Calculated properties

## ferroelectric orthorhombic hafnium dioxide, oxygen vacancy complexed with a silicon substitutional on hafnium, charge +1, spin 1/2, on the O site with 4 Hf at a mean 2.18 Å, about C1 symmetry, nucleus: O with 4 Hf at 2.12 to 2.32 Å, 4.11 Å from the atom with the most spin
PBEsol on HSE06 geometries results
remark: the electron may be partly the host's own; the sign means little, as η is near 1
e²qQ/h for ¹⁷O: -1.09 MHz

## SiO$_2$ (amorphous, surface OH: 4.1 nm⁻²), band of the O-H stretch of hydrogen-bonded OH bonded to Si (the highest in wavenumber of 3 such; one mode per cell) at the reacting site after the step O-H* + SiMe3(OEt) → O-SiMe2(OEt)* + CH4, 1.5 nm² per periodic cell
r2SCAN+rVV10 results
remark: one small patch, and a learned potential made the glass; the product may have lower forms
d$_{avg}$ of the bonds involved in the stretching mode: 0.979 Å
Cartesian force constant of the bonded pair projected onto the bond axis: 41.3 eV/Å²
hydrogen-bonding distance r(H···O): 1.82 Å